Ba4PtZn3 (space group Pmm2) by r²SCAN -> ratio of absorption cross-section to particle volume for a small sphere suspended in water at wavelengths of 400 to 700 nm 32 μm²/μm³, ratio of absorption cross-section to particle volume for a small sphere suspended in water at wavelengths of 700 to 1350 nm 7.4 μm²/μm³
alpha-ZrSi (space group Pnma) by r²SCAN -> ratio of absorption cross-section to particle volume for a small sphere suspended in water at wavelengths of 400 to 700 nm 14 μm²/μm³, ratio of absorption cross-section to particle volume for a small sphere suspended in water at wavelengths of 700 to 1350 nm 4.9 μm²/μm³
SrRu4B4 (space group P42/n) by r²SCAN -> ratio of absorption cross-section to particle volume for a small sphere suspended in water at wavelengths of 400 to 700 nm 11 μm²/μm³, ratio of absorption cross-section to particle volume for a small sphere suspended in water at wavelengths of 700 to 1350 nm 4.9 μm²/μm³
Y3Mg3Au2Ga (space group P-62m) by r²SCAN -> ratio of absorption cross-section to particle volume for a small sphere suspended in water at wavelengths of 400 to 700 nm 20 μm²/μm³, ratio of absorption cross-section to particle volume for a small sphere suspended in water at wavelengths of 700 to 1350 nm 5.0 μm²/μm³
Mg2Rh5GeB2 (space group P4/mbm) by r²SCAN -> ratio of absorption cross-section to particle volume for a small sphere suspended in water at wavelengths of 400 to 700 nm 15 μm²/μm³, ratio of absorption cross-section to particle volume for a small sphere suspended in water at wavelengths of 700 to 1350 nm 6.2 μm²/μm³
Mo2Ir3B5 (space group Imm2) by r²SCAN -> ratio of absorption cross-section to particle volume for a small sphere suspended in water at wavelengths of 400 to 700 nm 11 μm²/μm³, ratio of absorption cross-section to particle volume for a small sphere suspended in water at wavelengths of 700 to 1350 nm 4.5 μm²/μm³
AuCu3-type YTl3 (space group Pm-3m) by r²SCAN -> ratio of absorption cross-section to particle volume for a small sphere suspended in water at wavelengths of 400 to 700 nm 16 μm²/μm³, ratio of absorption cross-section to particle volume for a small sphere suspended in water at wavelengths of 700 to 1350 nm 2.9 μm²/μm³
Nb4MoRh5 (space group Pmmm) by r²SCAN -> ratio of absorption cross-section to particle volume for a small sphere suspended in water at wavelengths of 400 to 700 nm 9.1 μm²/μm³, ratio of absorption cross-section to particle volume for a small sphere suspended in water at wavelengths of 700 to 1350 nm 4.4 μm²/μm³